First-principles data

BiAm3Ru4O14 [R-3m, rhombohedral]; r²SCAN; electrons per atom (filled shells, Bi 6s) 1.8; band centre from the Fermi level (filled shells, Bi 6s) -9.40 eV; electrons per atom (filled shells, Bi 6p) 1.3; band centre from the Fermi level (filled shells, Bi 6p) -5.38 eV; electrons per atom (filled shells, Am 6d) 1.1; band centre from the Fermi level (filled shells, Am 6d) -5.39 eV
Na4CeNp3S8 [R-3m, rhombohedral]; r²SCAN; electron effective mass 0.55 electron masses
Ba2LaPaS6 [P21/c]; r2SCAN+rVV10; energy above hull 0.0 meV/atom; cohesive energy 5.71 eV/atom; density 4.79 g/cm³; formation energy with spin-orbit coupling -2.315 eV/atom
BaRuRhGe2 [I-4m2], 99Ru Mössbauer spectrum; r²SCAN; isomer shift against Ru metal (Ru) -0.50 mm/s; quadrupole coupling (Ru) 0.21 mm/s; field gradient Vzz (Ru) 2.73 ×10²¹ V/m²; field gradient's asymmetry (Ru) 0.00
Ta3Nb6Mo [P21/m]; r²SCAN; volume 17.8 Å³ per atom
Na4Ca2SiP4 [Cc]; r²SCAN; electrons per atom (filled shells, Si 3p) 2.6; electrons per atom (filled shells, P 3p) 4.6; band centre from the valence band top (filled shells, P 3p) -1.48 eV
Zr4Ir2N [Fd-3m, cubic]; r²SCAN; nearest neighbours (Zr–N) 2.31 Å; nearest neighbours (Zr–Ir) 2.75 Å
CaHfAu2 [P4/mmm]; r²SCAN; width of hyperbolic range 0.00 eV; mean interband ε2 from 800 to 2500 nm 19
C6H10CoN2O8 [C2/c, monoclinic]; r2SCAN+U+rVV10; electrons per atom (filled shells, C 2p) 2.1; band centre from the valence band top (filled shells, C 2p) -5.62 eV; electrons per atom (filled shells, O 2p) 4.9; band centre from the valence band top (filled shells, O 2p) -3.89 eV
epsilon-Bi2O3; GW (G0W0 from r2SCAN); calculated band gap 3.63 eV; vs experiment: Bi2O3 (P21/c): band gap = 2.8 eV (approximate)
Ni5O8 [Imm2, orthorhombic]; r2SCAN+U; bulk over shear modulus 2.80; longitudinal sound speed 6.46 km/s; transverse sound speed 3.18 km/s; mean sound speed 3.57 km/s; Debye temperature 492 K; minimum lattice thermal conductivity 1.5 W/(m K)
Tl4HgCl4 [I4/m, tetragonal]; r2SCAN shifted to the HSE06 gap+SOC; calculated onset above band gap 0.23 eV; onset of direct absorption at 10 per μm 2.94 eV; direct absorption at 589 nm 0.00 per μm; efficiency of an ideal solar cell 0.5 μm thick by direct absorption 10.1 %